First-principles data

r2SCAN+rVV10 run on BiSbF8 [P2_1/m] finished: 44 component of the elastic stiffness tensor in Voigt notation = 16.0 GPa, 55 component of the elastic stiffness tensor in Voigt notation = 22.3 GPa, 66 component of the elastic stiffness tensor in Voigt notation = 12.7 GPa, 15 component of the elastic stiffness tensor in Voigt notation = 3.4 GPa, 25 component of the elastic stiffness tensor in Voigt notation = -4.9 GPa, 35 component of the elastic stiffness tensor in Voigt notation = 2.2 GPa
r2SCAN+U+rVV10 run on BiFe2Si2O9 [P1] finished: 44 component of the elastic stiffness tensor in Voigt notation = 16.7 GPa, 55 component of the elastic stiffness tensor in Voigt notation = 21.3 GPa, 66 component of the elastic stiffness tensor in Voigt notation = 63.2 GPa, 14 component of the elastic stiffness tensor in Voigt notation = -4.4 GPa, 15 component of the elastic stiffness tensor in Voigt notation = -6.1 GPa, 16 component of the elastic stiffness tensor in Voigt notation = -7.5 GPa
r2SCAN+rVV10 run on C9H6FeO8 [P-1] finished: 24 component of the elastic stiffness tensor in Voigt notation = 2.7 GPa, 25 component of the elastic stiffness tensor in Voigt notation = 1.8 GPa, 26 component of the elastic stiffness tensor in Voigt notation = -0.5 GPa, 34 component of the elastic stiffness tensor in Voigt notation = -1.8 GPa, 35 component of the elastic stiffness tensor in Voigt notation = 1.7 GPa, 36 component of the elastic stiffness tensor in Voigt notation = 2.8 GPa
r2SCAN+rVV10 run on Ba2Mg2As3 [C2/m] finished: 46 component of the elastic stiffness tensor in Voigt notation = -1.7 GPa